| formula | space group | case | method | remark | result | expt. |
|---|---|---|---|---|---|---|
| V6CN2 | P312 | - | HSE12 | - | softest optical mode frequency at q = 0 (negative if unstable) 218.0 cm^-1 | - |
| FeAlGe | P4/nmm | +4.5% shear strain between [110] and [001] | HSE | - | softest optical mode frequency at q = 0 (negative if unstable) 153.6 cm^-1 | - |
| LuScIn4S8 | C2/m | -1% biaxial strain in the (010) plane | r²SCAN | - | softest optical mode frequency at q = 0 (negative if unstable) 51.81 cm^-1 | - |
| monoclinic CrCuTe$_{4}$ | P2/m, no. 10 | +1.5% biaxial strain in the (100) plane | r²SCAN | - | softest optical mode frequency at q = 0 (negative if unstable) 50.26 cm^-1 | - |
| rhombohedral CaB$_{2}$TiO$_{6}$ | R$\bar{3}$c, no. 167 | - | GGA-PBEsol | - | softest optical mode frequency at q = 0 (negative if unstable) 67.19 cm^-1; average high-frequency dielectric constant 4.106; directionally averaged long-wavelength refractive index 2.026; birefringence (n$_{e}$ − n$_{o}$) -0.237 | - |
| rhombohedral BaCu$_{2}$In | R$\bar{3}$m, no. 166 | - | HSE | - | softest optical mode frequency at q = 0 (negative if unstable) 52.77 cm^-1 | - |
| monoclinic CaMg$_{5}$Se$_{6}$ | C2/m, no. 12 | +1% biaxial strain in the (100) plane, other dimensions held | GGA-PBEsol | - | softest optical mode frequency at q = 0 (negative if unstable) 87.94 cm^-1; average high-frequency dielectric constant 6.606; directionally averaged long-wavelength refractive index 2.570 | - |
| trigonal Mg$_{2}$SiO$_{4}$ (magnesium orthosilicate) | P$\bar{3}$m1, no. 164 | +2% biaxial strain in the (0001) plane | GGA-PBEsol | - | softest optical mode frequency at q = 0 (negative if unstable) 152.4 cm^-1; average high-frequency dielectric constant 2.885; directionally averaged long-wavelength refractive index 1.698; birefringence (n$_{e}$ − n$_{o}$) 0.018 | unstrained Mg2SiO4 (forsterite, Pnma): size of the birefringence = 0.035 (at 589 nm, gamma minus alpha); unstrained Mg2SiO4 (olivine): refractive index = 1.65 (at 589 nm, mean index) |
| tetragonal YRu$_{2}$GeSi | I4mm, no. 107 | +3% biaxial strain in the (001) plane, other dimensions held | HSE | - | softest optical mode frequency at q = 0 (negative if unstable) 113.6 cm^-1 | - |
| cubic Zn$_{6}$HfO$_{8}$ | Fm$\bar{3}$m, no. 225 | - | r²SCAN | - | softest optical mode frequency at q = 0 (negative if unstable) 46.11 cm^-1; average high-frequency dielectric constant 4.527; directionally averaged long-wavelength refractive index 2.128; birefringence (n$_{e}$ − n$_{o}$) 0.000 | - |
| NbFe2In | Fm-3m | -1% biaxial strain in the (110) plane | GGA-PBEsol | - | softest optical mode frequency at q = 0 (negative if unstable) 192.2 cm^-1 | - |
| rhombohedral Lu$_{2}$C$_{3}$N$_{6}$ | R$\bar{3}$c, no. 167 | - | SevenNet-l3i5 (machine-learned potential) | - | softest optical mode frequency at q = 0 (negative if unstable) 54.06 cm^-1 | - |
| tetragonal Na$_{4}$Be$_{4}$AsP$_{3}$ | I4mm, no. 107 | at 6 GPa | r²SCAN+D4 | - | softest optical mode frequency at q = 0 (negative if unstable) 150.9 cm^-1; average high-frequency dielectric constant 6.815; directionally averaged long-wavelength refractive index 2.611 | - |
| WC-type zirconium monosulfide | - | - | GFN1-xTB (tight binding) | - | softest optical mode frequency at q = 0 (negative if unstable) 175.4 cm^-1 | - |
| trigonal TiWS$_{2}$Se$_{2}$ | P$\bar{3}$m1, no. 164 | at 6 GPa | rev-vdW-DF2 | - | softest optical mode frequency at q = 0 (negative if unstable) 50.96 cm^-1 | - |
| CaAl2S4 | I422 | - | DFT-LDA | - | softest optical mode frequency at q = 0 (negative if unstable) 83.48 cm^-1 | - |
| tetragonal FeAsSiO | P4mm, no. 99 | - | CHGNet 0.3.0 (machine-learned potential) | not the ground state; doubtful: it relaxed to a cell whose proportions differ from the given one's by over 8% | softest optical mode frequency at q = 0 (negative if unstable) -32.97 cm^-1 | - |
| rhombohedral AgTlSe$_{2}$ | R$\bar{3}$m, no. 166 | +1.2% biaxial strain in the (11-20) plane | r²SCAN | - | softest optical mode frequency at q = 0 (negative if unstable) 30.54 cm^-1 | - |
| rhombohedral Pb$_{3}$SnSe$_{4}$ | R$\bar{3}$m, no. 166 | -1% biaxial strain in the (0001) plane | GFN1-xTB (tight binding) | - | softest optical mode frequency at q = 0 (negative if unstable) 23.40 cm^-1 | - |
| monoclinic HfSnSi$_{2}$CGe$_{3}$ | Cm, no. 8 | - | GGA-PBEsol | - | softest optical mode frequency at q = 0 (negative if unstable) 56.88 cm^-1 | - |
| BaBiO2I | I4mm | +6.75% shear strain between [100] and [001] | GGA-PBEsol | - | softest optical mode frequency at q = 0 (negative if unstable) 50.76 cm^-1; average high-frequency dielectric constant 5.859; directionally averaged long-wavelength refractive index 2.421 | - |
| Hf2AlC MAX phase | P63/mmc | - | PET-OMat-S (machine-learned potential) | - | softest optical mode frequency at q = 0 (negative if unstable) 49.04 cm^-1 | - |
| trigonal InSiTe$_{3}$ | P$\bar{3}$1m, no. 162 | - | DFT-LDA | - | softest optical mode frequency at q = 0 (negative if unstable) 27.31 cm^-1 | - |
| monoclinic Ag$_{2}$Ga$_{2}$SSe$_{3}$ | C2, no. 5 | +1.6% biaxial strain in the (001) plane | DFT-LDA | - | softest optical mode frequency at q = 0 (negative if unstable) 38.19 cm^-1 | - |
| chalcopyrite silver gallium telluride | - | -1.5% biaxial strain in the (110) plane | GGA-PBEsol | - | softest optical mode frequency at q = 0 (negative if unstable) 27.91 cm^-1 | - |
| tetragonal BaAg$_{2}$S$_{2}$ | I4$_{1}$/amd, no. 141 | - | Hartree-Fock | - | softest optical mode frequency at q = 0 (negative if unstable) 30.43 cm^-1 | - |
| trigonal AlSiO$_{3}$ | P$\bar{3}$1m, no. 162 | - | GGA-PBEsol | - | softest optical mode frequency at q = 0 (negative if unstable) 265.1 cm^-1; average high-frequency dielectric constant 3.154; mean κ$_{lat}$ (T = 300 K) 54.58 W/mK; basal-plane (⊥ c) lattice thermal conductivity at room temperature 61.44 W/mK; lattice thermal conductivity parallel to c (300 K) 40.86 W/mK; mean κ$_{lat}$ of the monoisotopic crystal at room temperature 54.87 W/mK | - |
| tetragonal KCd$_{2}$InSe$_{4}$ | I$\bar{4}$2m, no. 121 | +3% biaxial strain in the (001) plane, other dimensions held | r²SCAN | - | softest optical mode frequency at q = 0 (negative if unstable) 41.92 cm^-1 | - |
| trigonal Cd$_{6}$S$_{4}$SeTe | P3m1, no. 156 | - | Stillinger-Weber (force field) | - | softest optical mode frequency at q = 0 (negative if unstable) 36.64 cm^-1 | - |
| hexagonal ZrWC | P$\bar{6}$2m, no. 189 | - | PET-OMat-S (machine-learned potential) | - | softest optical mode frequency at q = 0 (negative if unstable) 78.79 cm^-1 | - |
| LiPd2Sn | Fm-3m | - | HSE | - | softest optical mode frequency at q = 0 (negative if unstable) 115.0 cm^-1 | - |
| monoclinic CdSnS$_{2}$ | C2/m, no. 12 | +2.4% biaxial strain in the (001) plane | r²SCAN | - | softest optical mode frequency at q = 0 (negative if unstable) -50.80 cm^-1 | - |